[DFT (LDA)] NiWP₂ in P6₃/mmc, No. 194, (101̄0) surface, thickness t = 8.6 Å: DOS within ~0.2 eV of EF = 0.588 states/eV per atom
[PET-OMat-S (machine-learned potential)] Pb5STe4 in R-3m: incompressibility = 39 GPa
[EAM (force field)] ordered Zr₀.₅Ti₀.₅PtPd₂ in P4/mmm, No. 123: volume per atom = 16 A^3/atom
[DFT-r2SCAN] Ti₆TaCo₅ in Immm, No. 71 (remark: doubtful): lowest optical phonon frequency at Γ (imaginary shown as negative) = 118.9 cm⁻¹
[WC] Zr₆TiBi₂ in P6̄2m, No. 189, Hf(Zr) (14-fold site), 16.7% Hf-doped: DOS within ~0.4 eV of EF = 0.814 states/eV per atom
[HISS] UCoO4 in Imma: computed largest energy gap near the Fermi level = 3.134 eV, computed electronic gap between occupied and empty levels = 3.134 eV, highest spin moment of any atom = 2.538 μ_B
[DFT-PBEsol] PbPo in Fm-3m, (110) surface, 7.0 Å film: surface energy = 0.5 J/m2
[DFT-r2SCAN] RuRh₃ in P6₃/mmc, No. 194, (0001) surface, thickness t = 6.5 Å: surface energy = 2.4 J/m2
[DFT-r2SCAN] W₂TiMoSe₈ in Pmm2, No. 25, Te(Se) (next to 1 Ti and 2 W), substituted fraction x = 1/16 (remark: doubtful: the average over energy may be far from the value at the Fermi level itself, and can even change the other way): DOS within ~0.4 eV of EF = 0.291 states/eV per atom
[GFN1-xTB (tight binding)] InAl3P4 in Pmm2: volume per atom = 23 A^3/atom
[BEEF-vdW] Ba₃NiSb₂O₉ in P3̄m1, No. 164: highest spin moment of any atom = 1.595 μ_B
[SevenNet-l3i5 (machine-learned potential)] PdNiCu₂ in R3̄m, No. 166: Hill shear modulus = 53.25 GPa, polycrystalline Young's modulus (Hill) = 145.6 GPa, elastic constant C11 = 281.3 GPa, elastic constant C12 = 142.1 GPa, elastic constant C13 = 133.7 GPa, elastic constant C33 = 266.6 GPa